First-principles data

With DD-r²SCAN, we obtain for Fe on Hf's site in HfSiO4 (space group I41/amd) (net spin 7 μB at charge +1 and 6 μB at charge 0, in a metastable form at charge 0) (remark: the carrier changes its orbital on the way; from an extrapolated curve; such barriers missed their lab check, and real ones can be far lower) a classical hole-capture energy barrier from the crossing of the configuration-coordinate curves, initial charge 0 of 0.01 eV and a nonradiative hole capture barrier in the Marcus approximation, charge state 0 before capture of 0.01 eV. With r²SCAN on r²SCAN+rVV10 geometries, we obtain for a C atom (bonded to H, O and 2 C) of intact adsorbed AlMe2(OiPr) on amorphous Al2O3 with 7.2 F per nm² (coverage 0.90 per nm²) (remark: one small patch, and a learned potential made the glass; the surface is metastable, as it has a lower form; a bond of the surface opens) a Bader atomic charge q(C) in the electronic ground state of 0.44 e, a q_Bader(C) with the core hole (hole charge included) of -0.60 e and an adsorbate's uptake of Bader electrons in response to core ionisation (overstates the charge transfer) of 0.08. With r²SCAN on r²SCAN+rVV10 geometries, we obtain for the reaction Zn-O + NH3 → Zn-NH2 + H-O of one molecule with one Zn-O bond in amorphous InGaZnO4 (at one 1.95 Å bond picked for a low transition state and for a low product, with the attacked Zn bonded to 4 O, and the leaving O to 2 Zn, 1 Ga and 1 In at angles of 90°, 104° and 157° to the bond) (remark: barely checked against measurements; a learned potential made the glass; other bonds change too; probably about 0.2 eV too low, to judge by coupled cluster on molecules; the search is unsure in glasses with a metal; the attacked bond doesn't fully break; a higher saddle may lie on the way) a transition state energy ETS (referenced to the free gas and pristine glass) of 0.32 eV. Calculations on the reaction O-As(NMe2)2* + H2O → O-As(NMe2)(OH)* + HNMe2 (co-reactant's ligand exchange; following O-H* + As(NMe2)3 → O-As(NMe2)2* + HNMe2; the grafted As is bonded to one O of the surface) on (101) face of α-cristobalite (SiO2) bearing 4.9 single silanols (≡Si–OH) per square nanometre (1.63 nm² cell) with transition-state theory on rev-vdW-DF2//r²SCAN+rVV10 (remark: r2SCAN+rVV10 missed its lab check on barriers) yield a common logarithm of the rate coefficient in s⁻¹ for reaction from the adsorbed state at T = 300 °C of 3.9 and a common logarithm of the rate coefficient in s⁻¹ for reaction from the adsorbed state at T = 400 °C of 5.2. With r²SCAN, we obtain for a Ga atom (bonded to 4 O; 3.42 Å from the defect) at an O vacancy holding one H (charge -1; as H on metal; the missing O was bonded to 2 Ga and 2 Zn; nearest metals Zn at 1.8 Å, Zn at 2.2 Å, Ga at 2.7 Å, Ga at 3.1 Å and Ga at 3.4 Å) in amorphous 1:3:6 indium-gallium-zinc oxide (remark: not checked against measurements; a learned potential made the glass; it may ionize in a larger cell; metals trap two of the electrons, and in HSE06 such forms are almost never as stable as charge +1; without the cell's charged background, about 0.2 eV higher per unit of positive charge; with the core hole its sign may differ) an initial-state gallium 1s core-electron binding energy minus its mean value in the film without defects of -0.21 eV and a Ga 1s binding energy shift in the initial-state approximation, relative to the same atom without the defect of -0.24 eV. With r²SCAN, we obtain for a Ni substitutional on Ti (Ni_Ti) in orthorhombic TiSi2 (space group Cmcm) (rich limits set by the pure elements or spontaneous vacancies, ignoring other compounds) (remark: not checked against measurements) a Ni impurity formation energy in the Ti-rich limit, referenced to bulk Ni of 2.34 eV and a Ni impurity formation energy in the Si-rich limit, referenced to bulk Ni of 0.93 eV. Calculations on an extra In atom in amorphous In2O3 (charge +3, Fermi level at mid-gap, mean over cells' lowest sites) with PBEsol on r²SCAN geometries (remark: not checked against measurements; a learned potential made the glass; the glass settled further in some cells) yield an E_sol vs. bulk In of -4.08 eV and a formation energy with μ_In set to the energy of an isolated In atom of -6.80 eV. With RPBE, we obtain for Au adatom at a close-packed Pt(100) step (remark: the same calculation in r2SCAN+rVV10 missed its lab check on barriers) a terrace migration energy for hopping, upper terrace of 0.492 eV, an Ea for hopping along the step foot of 0.331 eV, a step-down diffusion barrier via the hopping mechanism, relative to the upper-edge site of 0.444 eV, an ESB for a descending hop (descent transition state relative to terrace transition state) of -0.090 eV, an activation energy for step descent via the exchange mechanism, starting at the upper edge of 1.171 eV and an EES (exchange), descent saddle relative to terrace saddle of 0.638 eV.